Simulation summary

[r2SCAN ΔSCF] low-density non-crystalline InGaZnO4 (mass density 5.24 g/cm³), O atom (neighbours Zn at 2.00 Å (which has 4 O), In at 2.05 Å (5 O), In at 2.14 Å (5 O), Zn at 2.18 Å (4 O)), non-defective cell, melt-quench realization 8 (remark: not checked against measurements; a learned potential made the glass): ΔE_B(O 1s) with respect to the pristine-film O average = -0.12 eV